DFT results

With PBEsol, we obtain for ScGa2AlN4 (scandium gallium aluminum nitride) (space group P-42m) (8 GPa) a change in volume of -4.069 %.